Simulation summary

Pb<sub>2</sub>BiTaO<sub>6</sub> (space group Pmm2) was studied in r²SCAN+rVV10 (remark: doubtful), where its directionally averaged hole effective mass (harmonic mean) equals 1.485 m_e.
Within DFT (r2SCAN), AgCuPdSb (space group F-43m) (on the lattice of AgCuPdAl) is found to have a near-Fermi-level density of states (DOS, window half-width ≈ 0.2 eV) of 0.220 states/eV per atom and an average Fermi velocity of 10.71 10⁵ m/s.